Computed values

Calculations on La4Ba (I4/mmm) with PBEsol yield a formation energy per atom of 0.06 eV atom⁻¹.
Calculations on an ultrathin sheet of boron monoselenide (R3m) (1-layer slab) with r²SCAN+D3(BJ) yield a formation energy per atom of -0.16 eV atom⁻¹.
With r²SCAN, we obtain for Al2CuAu6 (Fmmm) a formation energy per atom of -0.24 eV atom⁻¹.
With HSE06, we obtain for RaI4 (P-1) (remark: doubtful: it includes the strain energy of another functional's geometry) a formation energy per atom of -1.26 eV atom⁻¹.
With PBEsol, we obtain for Ti6Sc2AsP3 (Amm2) a formation energy per atom of -1.11 eV atom⁻¹.
Calculations on GaAl5In2TeSe3S4 (Cm) with LDA (remark: doubtful: it includes the strain energy of another functional's geometry) yield a formation energy per atom of -0.68 eV atom⁻¹.
With r²SCAN, we obtain for Ni8PtCoMn2 (P2/m) a formation energy per atom of -0.13 eV atom⁻¹.
Calculations on ordered Hf1.5Zr0.5Ni3 (Cm) with N12 yield a formation energy per atom of -0.41 eV atom⁻¹.
With r²SCAN, we obtain for Sr2Na4Se3S (Cm) a formation energy per atom of -1.70 eV atom⁻¹.
Calculations on W2B2C (Imm2) with RPA@r²SCAN yield a formation energy per atom of 0.31 eV atom⁻¹.
Calculations on HfRhNiSn (F-43m) with r²SCAN yield a formation energy per atom of -0.62 eV atom⁻¹.
Calculations on Ga2Ti2Hf (P4/mbm) with r²SCAN+SOC yield a formation energy per atom of -0.48 eV atom⁻¹.
Calculations on Hg2AgPd4Ta2 (C2/m) with vdW-DF (remark: doubtful: it includes the strain energy of another functional's geometry) yield a formation energy per atom of -0.04 eV atom⁻¹.
Calculations on Ga2SiS (I-42d) with HSE06 yield a formation energy per atom of -0.32 eV atom⁻¹.
Calculations on ScGaAl8N10 (C2/m) with PET-OMat-S (machine-learned potential) yield a formation energy per atom of -1.19 eV atom⁻¹.
Calculations on PbScIO6 (P312) with LDA (remark: doubtful: it includes the strain energy of another functional's geometry) yield a formation energy per atom of -1.60 eV atom⁻¹.